Computed values

Zn<sub>2</sub>CdMg<sub>3</sub>Te<sub>6</sub> (No. 8), Li<sub>Zn</sub> center (site 1 of 2), 16.7% Li doping | r2SCAN | lattice constant a 19.70 Å | lattice constant b 4.482 Å | lattice constant c 9.026 Å | mean distance from the doped site to its 4 nearest neighbours 2.760 Å | change in volume per atom 0.255 %